Simulation summary

| Compound | Symmetry | Case | Functional | Remark | Result |
|---|---|---|---|---|---|
| amorphous In-Ga-Zn oxide (In:Ga:Zn = 1:3:6) | - | O atom (bonded to 2 Ga and 1 Zn; 3.41 Å from the defect) at an O vacancy (charge 0; the missing O was bonded to 1 Ga and 3 Zn; nearest metals Zn at 1.4 Å, Ga at 1.6 Å, Zn at 2.4 Å, Zn at 2.6 Å and Zn at 3.3 Å) | r²SCAN | such values missed their lab check; a learned potential made the glass; includes a lasting rearrangement of the glass | ¹⁷O quadrupolar coupling constant C_Q 5.50 MHz; η$_Q$ 0.48 |
| monoclinic HfO2 | P21/c | Sc on Hf's site next to W on Hf's site, charge 0, spin 1/2, about C1 symmetry, nucleus: W with 7 O at 1.90 to 2.22 Å, part of the defect and with the most spin | PBEsol on HSE06 geometries | transition-metal guests' couplings missed their lab check; the orbital term is left out, and may be large; the isotropic part lacks core polarization | anisotropic ¹⁸³W hyperfine coupling constant b (A∥ = a + 2b) 33.1 MHz |
| wurtzite GaN | P63mc | Mn on Ga's site, charge +2, 2 unpaired electrons, no free-carrier scattering, 1e20 defects/cm³ | PBEsol (partly with r2SCAN force constants) + T-matrix and Boltzmann transport | the same calculation in r2SCAN missed its lab check on dopants that give free carriers; the defect's scattering is probably a little low; leaves out scattering by the defect's spin or reorientation; the change in the bonds probably reaches beyond the atoms calculated; from a small supercell, whose images affect the defect strongly | avg. phonon-defect relaxation rate 1/τ$_{def}$ (f = 1 THz) 0.019 ns⁻¹; avg. phonon-defect relaxation rate 1/τ$_{def}$ (f = 1.5 THz) 0.11 ns⁻¹; avg. phonon-defect relaxation rate 1/τ$_{def}$ (f = 2 THz) 0.43 ns⁻¹; avg. phonon-defect relaxation rate 1/τ$_{def}$ (f = 3 THz) 3.1 ns⁻¹; avg. phonon-defect relaxation rate 1/τ$_{def}$ (f = 4 THz) 19 ns⁻¹; avg. phonon-defect relaxation rate 1/τ$_{def}$ (f = 6 THz) 58 ns⁻¹ |
| antipolar o-HfO$_2$ (Pbca) with 6.25% Sc cation substitution compensated by 1.56% vacancies on the O sublattice | - | Hf$_{30}$Sc$_2$O$_{63}$ SQS supercell, one configuration, matched to the polar phase's (111) plane at +2% biaxial strain, own lowest-energy orientation | HSE06 on r2SCAN+rVV10 geometries | not checked against measurements | E$_{HOMO}$ − E$_{HOMO}$(polar Pca2_1 film), anion-aligned -0.08 eV; lowest unoccupied level relative to that of the polar Pca21 film, aligned at the anions -0.14 eV |